Computed values

PET-OMAD-S (machine-learned potential) run on Mn3Ir (P63/mmc), (10-10) surface, 8.8 Å film finished: surface energy = 2.99 J/m2